Simulation summary

With HSE06 hybrid DFT, we obtain for Cr2Cu2SbS6 (C2/m) (ferromagnetic alignment) a magnetic moment of 0.45 Bohr magnetons per atom.